| Compound | Space group | Method | Result |
|---|---|---|---|
| Sr2MnPt4Si3 | P-4m2 | r²SCAN | average Bader volume of Sr 16.8 Å³; average Bader volume of Mn 12.5 Å³; average Bader volume of Pt 24.8 Å³; average Bader volume of Si 13.8 Å³ |
| UBeCsN3 | P21/m | r²SCAN | electron effective mass along [010] 3.4 m₀; electron eff. mass (9° off the (100) normal) 7.9 m₀; effective mass m_n* for electrons 9° away from the c axis 12 m₀ |